monoclinic Li4RuIrO6 in C2 by HSE -> calculated VBM–CBM gap 1.06 eV